Calculated properties

[DFT (r2SCAN)] WMoIrCo (Pmmm), +2.4% biaxial strain in the (001) plane: volume = 14 Å³/atom